DFT results

Calculations on Au migration by the vacancy mechanism in Ti2AlN [P63/mmc] (on Al's site, paired with a vacancy of Al) with RPBE on r²SCAN geometries (remark: not checked against measurements; activation energies built on it missed their lab check) yield an in-plane migration barrier, (001) plane of 0.75 eV and a highest saddle-point energy for solute jumps, relative to the most stable solute–vacancy pair of 0.59 eV.